Calculated properties

[r²SCAN] CMgN2(110) surface in I-42d, 9.5 Å thick (remark: doubtful: the cells may differ in a second way, such as a distortion that only some of them made, so their differences needn't come from the stated change): surface energy per unit area = 0.41 J m-2
[r²SCAN] C2Hf3(11-20) surface in R-3m, 9.8 Å thick: surface energy per unit area = 3.00 J m-2